* hafnium(III) nitride [#225], V_N–H complex, H next to 6 Hf: r²SCAN minimum H-Hf distance 2.23 angstrom, off-centre distance of hydrogen from the closest ideal nitrogen site (vacated) 0.00 angstrom